Relaxed structures from a DFT study of the aqueous oxidation of the Si-Ge bond of SiH(OH)2-GeH3 (a cluster model of SiGe) by H2O2 with HF; 3 further explicit waters, its parts already together, multistep oxidation

They can include metastable forms and fragments. Learned potentials proposed many of the starting structures.

The reactants' complex (1 F, 1 Ge, 15 H, 7 O and 1 Si atoms, singlet), relaxed in B3LYP-D4 in a continuum of water:
25
pbc="F F F"
O 1.494 0.054 1.108
Si 1.598 -0.41 -0.48
O 0.167 -1.047 -1.032
Ge 2.209 1.443 -1.865
O -1.537 -2.529 0.491
O -1.868 -1.615 1.554
F -0.186 2.067 1.534
O 0.369 -1.635 2.982
O -1.557 0.806 -2.01
O -2.094 0.946 0.675
H 0.951 0.854 1.316
H 2.566 -1.527 -0.474
H -0.47 -0.423 -1.465
H 2.478 0.983 -3.312
H 3.478 2.142 -1.335
H 1.066 2.481 -1.9
H -0.908 -2.003 -0.072
H -1.065 -1.668 2.156
H -2.232 0.589 -2.673
H 0.894 -1.085 2.354
H 0.81 -2.499 2.995
H -1.08 1.577 -2.361
H -2.031 -0.002 0.972
H -1.059 1.576 1.151
H -1.996 0.924 -0.308

The products' complex (1 F, 1 Ge, 15 H, 7 O and 1 Si atoms, singlet), relaxed in B3LYP-D4 in a continuum of water:
25
pbc="F F F"
O -1.559 1.167 0.819
Si -1.453 1.429 -0.804
O -1.856 0.041 -1.572
Ge -1.227 2.277 2.244
O 2.149 0.568 -0.349
O 0.038 1.983 -1.187
F 1.599 -0.603 2.113
O -0.618 -1.313 1.539
O -0.443 -2.221 -1.012
O 2.062 -1.713 -1.989
H 2.092 -1.531 -2.942
H -2.414 2.451 -1.246
H -1.356 -0.796 -1.397
H 0.275 2.589 2.219
H -1.651 1.441 3.455
H -2.096 3.525 2.03
H 0.834 1.471 -0.862
H 2.177 -0.224 -0.93
H 2.001 0.208 0.55
H 0.638 -0.93 1.882
H -0.55 -1.774 0.664
H -0.79 -3.072 -1.319
H 0.465 -2.135 -1.394
H -1.073 -0.461 1.324
H 2.755 -2.376 -1.837

An intermediate (1 F, 1 Ge, 15 H, 7 O and 1 Si atoms, singlet), relaxed in B3LYP-D4 in a continuum of water:
25
pbc="F F F"
O -0.098 -1.741 0.818
Si 0.076 -0.159 1.421
O -1.564 0.308 0.878
Ge 1.09 1.424 -0.079
O 1.748 -0.571 2.187
O 2.739 -1.019 1.226
F 1.997 -2.043 4.106
O -2.231 0.091 -1.511
O -1.445 2.188 -2.849
O -0.748 -1.992 -1.827
H 0.644 -2.331 1.019
H -0.254 0.091 2.852
H -2.285 -0.045 1.424
H 2.476 1.929 0.388
H 1.301 0.823 -1.492
H 0.218 2.688 -0.293
H -1.975 0.232 -0.487
H 3.403 -0.309 1.275
H 1.882 -1.438 3.309
H -1.927 0.904 -2.034
H -1.663 -0.71 -1.788
H -2.17 2.811 -3.02
H -0.819 2.679 -2.29
H -0.447 -1.973 -0.882
H 0.052 -1.836 -2.353

An intermediate (1 F, 1 Ge, 15 H, 7 O and 1 Si atoms, singlet), relaxed in B3LYP-D4 in a continuum of water:
25
pbc="F F F"
O -1.294 -0.635 0.312
Si -0.935 -0.389 -1.317
O 0.585 0.801 -0.683
Ge 0.759 -1.716 -2.385
O -2.162 -1.449 -2.007
O -3.509 -0.978 -1.678
F -0.194 2.99 0.626
O 0.304 -0.336 2.515
O -0.08 2.238 2.885
O 2.563 -0.246 0.846
H -2.019 -1.262 0.464
H -1.459 0.878 -1.869
H 0.294 1.631 -0.23
H 1.4 -0.931 -3.553
H 0.228 -3.045 -2.963
H 1.9 -2.065 -1.402
H 0.054 1.238 2.817
H -3.805 -0.605 -2.528
H 1.318 0.42 -0.129
H 1.193 -0.372 2.105
H -0.3 -0.483 1.747
H -0.17 2.685 1.633
H -0.919 2.369 3.356
H 2.911 -1.056 0.437
H 3.337 0.319 0.998
